First-principles data

Compound & Symmetry & Case & Functional & Remark & Result \\
\hline
Ca₃STe₂(112̄0) surface & P3̄m1 & film thickness 8.6 Å & BLYP & doubtful: it includes the strain energy of another functional's geometry & surface energy γ 0.5 J/m^2 \\
NiSeS & - & 2D sheet & LDA & - & WF 4.9 eV \\
Au₃LiNa₂ & P6₃/mmc & silver incorporated on the sodium sublattice (Ag_{Na}), 1/12 substitution & GAM & - & DOS within ~0.4 eV of EF 0.282 states/eV per atom \\
SnZrS₄ & C2/c & 2D sheet, 2 layers thick & HSE06+D3 & - & conduction-band effective mass 0.47 m₀ \\
GeSiC & I4̄m2 & arsenic incorporated on the silicon sublattice (As_{Si}), 1/10 substitution & HSE06 & - & DOS within ~0.4 eV of EF 0.092 states/eV per atom \\
Ta₄N₅ & - & (100)-oriented film, thickness ~14 Å, O replacing the outermost N atoms & optPBE-vdW & - & WF 3.4 eV \\
Ti₅WC₄Si₂ & P3m1 & - & TM & - & DOS within ~0.4 eV of EF 0.305 states/eV per atom \\
graphite (C) & P6₃/mmc & substitutional chlorine impurity (Cl_{C}) (site 2 of 2), doped with 2.78% chlorine & r²SCAN & doubtful: the moment doesn't fit the electron count, so bands are partly filled on this k-mesh & total spin magnetic moment of the cell 0.643 μB; maximum local spin moment 0.072 μB \\
Cd₂Rb₂SSe₂(110) surface & C2/m & film thickness 4.1 Å & PBEsol & - & CBM depth below vacuum 2.3 eV \\
GaCdSbTe & R3m & - & HSE06 & - & unit-cell edge length a 4.449 Å; unit-cell edge length c 22.33 Å; crystallographic density Dx 5.616 g/cm³; nearest-neighbor distance averaged over all atoms 2.710 Å; shortest interatomic contact 2.675 Å \\
laitakarite (Bi₄Se₂S) & - & neutral selenium-on-bismuth antisite defect (Se_{Bi}) (6-fold site), 28-atom supercell, referenced to the pure elements & r2SCAN+D3(BJ) & - & E_form 1.7 eV \\
Ga₁₂Mn(001) surface & Im3̄ & film thickness 3.7 Å & HSE12s & - & net magnetic moment μ 0.3 μ_B/atom \\
PdPtMg₃ & Cmcm & - & rev-vdW-DF2 & - & DOS within ~0.2 eV of EF 0.360 states/eV per atom \\
AuCuLaGe₂(100) surface & I4̄m2 & film thickness 6.4 Å & r²SCAN & - & surface energy γ 1.3 J/m^2 \\
Ag₃RbSe₂ & P3̄m1 & arsenic incorporated on the selenium sublattice (As_{Se}), 1/12 substitution & LDA & doubtful: it includes the strain energy of another functional's geometry & substitutional energy 1.9 eV \\
CuAg₄(100) surface & P4/nmm & film thickness 8.6 Å & PBEsol & - & WF 4.4 eV \\
Sn₂CaS₃(110) surface & I4/mmm & film thickness 5.7 Å & HSE06 & - & computed smallest valence-to-conduction band gap at the same k-point 2.342 eV \\
Al₂HgPo₄ & I4̄ & neutral aluminum-site vacancy (V_{Al}) (site 1 of 2), 35-atom supercell, referenced to the pure elements & PET-MAD-S 1.6 (machine-learned potential) & - & E_form 2.2 eV \\
W₂VB₂ & P4/mbm & hafnium incorporated on the vanadium sublattice (Hf_{V}), 1/6 substitution & r²SCAN & - & substitutional energy 1.5 eV \\
MgCa₄S₅ & Immm & neutral calcium-site vacancy (V_{Ca}) (site 2 of 2), 30-atom supercell & DD-r2SCANH & doubtful & total spin magnetic moment of the cell 0.500 μB; maximum local spin moment 0.118 μB \\
NbTa₄ & I4/m & - & HSE06 & doubtful: it includes the strain energy of another functional's geometry & heat of formation 0.0 eV atom⁻¹ \\
MoTaSe₄ & Cm & 2D sheet, 2 layers thick & r2SCAN+D3(BJ) & - & nearest-neighbor distance averaged over all atoms 2.546 Å; vertical height h between the lowest and highest atoms 9.840 Å; average layer-to-layer distance 6.441 Å \\
Ti₇HfN₈ & Cmmm & neutral interstitial nitrogen (Nᵢ), 32-atom supercell & HSE03 & - & DOS within ~0.4 eV of EF 0.319 states/eV per atom \\
Li₃H₃N₂ & Pm & sulfur incorporated on the nitrogen sublattice (S_{N}) (4-fold site), 1/8 substitution & r²SCAN & - & average distance from the impurity site to the 2 nearest atoms 2.432 Å; relative variation of the volume per atom 11.34 % \\